Ag2MgGeO4 (Pc, no. 7); DFT (r2SCAN); crystallographic density Dx: 5.67 g/cm3; decomposition energy ΔEd (compound minus competing phases): 39 meV atom⁻¹; energy of cohesion: 4.32 eV/atom
CaY7Ag2GeSi6As3 (Cm), (31-1) surface; DFT (r2SCAN); surface energy: 1.06 J m⁻²
CaZn3Al2 (P6/mmm, no. 191), neutral Zn-site vacancy (V_{Zn}); DFT (r2SCAN); change in total cell magnetization due to one vacancy: 0.00 μB
Li31MnO8SCl15 (P4mm, no. 99); PBE0 (remark: the magnetic order is undecided); magnetic moment: 0.09 μB per atom
TiMoGa6(001) slab (I4_1/amd, no. 141); RPA, on RPBE's structures; RPA adsorption energy of CO: -1.53 eV
Zr2O3 (P-4m2, no. 115); DFT (r2SCAN); crystallographic density Dx: 6.79 g/cm3; decomposition energy ΔEd (compound minus competing phases): 24 meV atom⁻¹; energy of cohesion: 7.36 eV/atom; N(EF): 0.13 per eV per atom
Ta19Nb4Bi2 (P4/mmm, no. 123); DFT (r2SCAN); crystallographic density Dx: 14.52 g/cm3; decomposition energy ΔEd (compound minus competing phases): 24 meV atom⁻¹; energy of cohesion: 7.26 eV/atom; N(EF): 1.12 per eV per atom
Hg5Cd12SnSe6S12 (Cm, no. 8); r2SCAN+rVV10; crystallographic density Dx: 5.82 g/cm3; decomposition energy ΔEd (compound minus competing phases): 51 meV atom⁻¹; energy of cohesion: 2.69 eV/atom
Gd4IrTe3 (R-3m, no. 166); r2SCAN+rVV10; formation energy per atom: -1.38 eV/atom
CoPt6 (P-3m1, no. 164); DFT (r2SCAN); area-weighted mean surface energy from the Wulff construction: 1.47 J m⁻²; Wulff area ratio A_{hkl}/A_total for the dominant form: 39 %; equilibrium crystal shape (ECS) flatness: 1.68; degree of elongation of the equilibrium particle shape: 1; equilibrium crystal shape (ECS) sphericity Ψ: 0.86; formation energy of a 5-nanometer particle: 0.153 eV/atom
Li2Ti4N5 (P-3m1, no. 164); DFT (r2SCAN); shear modulus: 157 GPa; Young modulus: 370 GPa
BaNbTcO7 (R-3); DFT (r2SCAN); formation energy per atom: -2.46 eV/atom
LuCoAl (Pnma); DFT (r2SCAN); crystallographic density Dx: 8.56 g/cm3; decomposition energy ΔEd (compound minus competing phases): 15 meV atom⁻¹; energy of cohesion: 4.60 eV/atom; N(EF): 0.42 per eV per atom
Cs8Li5Cu3Te8 (P-6m2, no. 187); HSE06+D3; atomic volume: 33.4 Å^3/atom
Ag13Te (P-1, no. 2); r2SCAN+rVV10; formation energy per atom: 0.00 eV/atom
gupeiite (Fe3Si); DFT (r2SCAN); crystallographic density Dx: 7.31 g/cm3; decomposition energy ΔEd (compound minus competing phases): -13 meV atom⁻¹; energy of cohesion: 4.87 eV/atom; N(EF): 0.69 per eV per atom [measured: density = 7.182 g/cm³ (D0_3, X-ray)]